{"compound": "AlVO4", "space_group": "F-43m", "system": "Ru substituting for V, 1 in 4", "method": "DFT-PBEsol", "net spin moment of the cell [μB]": 1, "largest spin moment on one atom [μB]": 0.464}
{"compound": "Al2S3", "space_group": "R-3", "system": "Si-for-Al substitution (site 2 of 3), 1 of 16 replaced", "method": "MVS", "net spin moment of the cell [μB]": 1, "largest spin moment on one atom [μB]": 0.263}
{"compound": "Al3GaSb3As", "space_group": "R3m", "system": "neutral Ga vacancy, supercell of 32 atoms", "method": "DFT-HSE06", "remark": "doubtful", "net spin moment of the cell [μB]": 3, "largest spin moment on one atom [μB]": 0.270}
{"compound": "CmSe2", "space_group": "P4/nmm", "system": "Te-for-Se substitution (8-fold site), 1 of 16 replaced", "method": "HISS", "net spin moment of the cell [μB]": 55.98, "largest spin moment on one atom [μB]": 6.862}
{"compound": "Ga3Al5N4P4", "space_group": "Pm", "system": "neutral P vacancy (site 1 of 4), 32-atom cell", "method": "DFT-PBEsol", "remark": "doubtful", "net spin moment of the cell [μB]": 0.496, "largest spin moment on one atom [μB]": 0.050}
{"compound": "Ag2SiS3", "space_group": "P21/c", "system": "Pt-for-Ag substitution (4-fold site), doped with 6.25% platinum", "method": "r²SCAN+D3(BJ)", "net spin moment of the cell [μB]": 1, "largest spin moment on one atom [μB]": 0.422}
{"compound": "matlockite-type BaFI", "system": "neutral I vacancy, supercell of 24 atoms", "method": "DFT-PBEsol", "remark": "doubtful", "net spin moment of the cell [μB]": 1}
{"compound": "CaNi4O8", "space_group": "R-3m", "system": "P-for-O substitution (site 2 of 2), doped with 12.5% phosphorus", "method": "r²SCAN+rVV10", "net spin moment of the cell [μB]": 1}
{"compound": "ilmenite NiTiO3", "space_group": "R-3", "system": "Cl substituting for O, 1 in 24", "method": "DFT-r2SCAN", "remark": "not the ground state", "net spin moment of the cell [μB]": 15, "largest spin moment on one atom [μB]": 1.652}
{"compound": "TiVO4", "space_group": "Pca21", "system": "Al-for-vanadium substitution, 1 of 8 replaced", "method": "r²SCAN+rVV10", "net spin moment of the cell [μB]": 6, "largest spin moment on one atom [μB]": 0.800}
{"compound": "CaCr2HfO6", "space_group": "R3", "system": "neutral Ca vacancy, supercell of 40 atoms", "method": "r²SCAN+rVV10", "net spin moment of the cell [μB]": 2, "largest spin moment on one atom [μB]": 2.529}
{"compound": "FeNiZn2", "space_group": "P4mm", "system": "neutral Fe on the Zn site (next to 4 Ni and 8 Zn), supercell of 32 atoms", "method": "DFT-HSE06", "remark": "doubtful", "net spin moment of the cell [μB]": 30.5}
{"compound": "CsVCl6", "space_group": "F-43m", "system": "Sn-for-vanadium substitution, 1 of 4 replaced", "method": "DFT-PBEsol", "remark": "doubtful", "net spin moment of the cell [μB]": 0.499, "largest spin moment on one atom [μB]": 0.040}
{"compound": "Sb2SeTe2", "space_group": "Pnma", "system": "neutral Sb-on-Se antisite, 40-atom cell", "method": "DFT (LDA)", "remark": "doubtful: the moment doesn't fit the electron count, so bands are partly filled on this k-mesh", "net spin moment of the cell [μB]": 0.673, "largest spin moment on one atom [μB]": 0.485}
{"compound": "K2Li2SeTe", "space_group": "P4mm", "system": "P-for-Te substitution, 1 of 4 replaced", "method": "r²SCAN+D3(BJ)", "net spin moment of the cell [μB]": 1, "largest spin moment on one atom [μB]": 0.489}
{"compound": "SrV3O7", "space_group": "Pmmn", "system": "Au-for-vanadium substitution (10-fold site), doped with 16.7% gold", "method": "TASK", "net spin moment of the cell [μB]": 4, "largest spin moment on one atom [μB]": 1.117}
{"compound": "MgTi", "space_group": "P4/nmm", "system": "Mn-for-Mg substitution, 1 of 18 replaced", "method": "DFT-PBEsol", "remark": "doubtful", "net spin moment of the cell [μB]": 3.351}
{"compound": "Zn2V3O8", "space_group": "C2/m", "system": "Nb-for-vanadium substitution (site 1 of 2), 1 of 6 replaced", "method": "r²SCAN+D3(BJ)-ATM", "net spin moment of the cell [μB]": 2, "largest spin moment on one atom [μB]": 1.447}
{"compound": "Ta2TiO6", "space_group": "C2/m", "system": "N-for-O substitution (site 4 of 5), doped with 8.33% nitrogen", "method": "HISS", "net spin moment of the cell [μB]": 3, "largest spin moment on one atom [μB]": 0.818}
{"compound": "layered LiNbO2", "system": "Co-for-Li substitution, 1 of 8 replaced", "method": "LDA (VWN)", "net spin moment of the cell [μB]": 2, "largest spin moment on one atom [μB]": 1.876}
{"compound": "Sc3Ir2Co", "space_group": "P-3m1", "system": "Zr-for-Sc substitution (next to 1 Co and 7 Ir), doped with 5.56% zirconium", "method": "HSEsol", "remark": "doubtful", "net spin moment of the cell [μB]": 3.58}
{"compound": "Co3Se4O10Cl2", "space_group": "C2/m", "system": "Cu substituting for Co (site 2 of 2), 1 in 6", "method": "DFT-r2SCAN", "net spin moment of the cell [μB]": 16, "largest spin moment on one atom [μB]": 2.659}
{"compound": "TaVO5", "space_group": "Pnma", "system": "Cr-for-vanadium substitution, 1 of 4 replaced", "method": "DFT (LDA)", "net spin moment of the cell [μB]": 1, "largest spin moment on one atom [μB]": 0.715}
{"compound": "ilmenite-type LiNbO3", "system": "Co-for-Li substitution, doped with 12.5% cobalt", "method": "PBEsol+U", "net spin moment of the cell [μB]": 2, "largest spin moment on one atom [μB]": 2.192}
{"compound": "ScIn5CN5", "space_group": "P1", "system": "dopants on mutually distant sites", "method": "DFT-PBEsol", "remark": "doubtful: the moment doesn't fit the electron count, so bands are partly filled on this k-mesh", "net spin moment of the cell [μB]": 1.443, "largest spin moment on one atom [μB]": 0.507}
{"compound": "Cs2Li3GaO4", "space_group": "Ibam", "system": "Mn-for-Li substitution (site 2 of 2), 1 of 12 replaced", "method": "r²SCAN+rVV10", "net spin moment of the cell [μB]": 4.032, "largest spin moment on one atom [μB]": 3.690}
{"compound": "baddeleyite (ZrO2)", "system": "In-for-Zr substitution, 1 of 16 replaced", "method": "r²SCAN+D3(BJ)-ATM", "net spin moment of the cell [μB]": 1, "largest spin moment on one atom [μB]": 0.126}
{"compound": "beta′-MoO3", "space_group": "P21/c", "system": "Mn-for-Mo substitution (4-fold site), 1 of 8 replaced", "method": "DFT-r2SCAN", "net spin moment of the cell [μB]": 1, "largest spin moment on one atom [μB]": 0.910}
{"compound": "NaAcTe2", "space_group": "R-3m", "system": "neutral Ac self-interstitial, supercell of 28 atoms", "method": "SCAN+rVV10", "remark": "doubtful", "net spin moment of the cell [μB]": 0.492, "largest spin moment on one atom [μB]": 0.040}
{"compound": "argyrodite Li6PO5Br", "system": "neutral P vacancy, supercell of 52 atoms", "method": "TASK", "net spin moment of the cell [μB]": 5, "largest spin moment on one atom [μB]": 1.083}
{"compound": "NiAs-type MgTe", "space_group": "P63/mmc", "system": "Ge-for-Te substitution, doped with 6.25% germanium", "method": "DFT-PBEsol", "remark": "doubtful: the moment doesn't fit the electron count, so bands are partly filled on this k-mesh", "net spin moment of the cell [μB]": 1.88, "largest spin moment on one atom [μB]": 0.597}
{"compound": "CaWO4", "space_group": "I41/a", "system": "Mg-for-W substitution, 1 of 8 replaced", "method": "DFT-r2SCAN", "net spin moment of the cell [μB]": 4, "largest spin moment on one atom [μB]": 0.807}